formula; space group; system; functional; net spin moment [μ_B/atom]
Hf2VS4Se2; C2/m; sheet, 1 layer; r2SCAN+rVV10; 0.11